Simulation summary

cubic Cu in Fm-3m, substitutional-interstitial Ag-H pair (Ag on the Cu site), 108-site supercell by RPBE on rescaled r2SCAN geometries (remark: not checked against measurements) -> binding energy (of the most stable configuration found, positive if they attract) 0.012 eV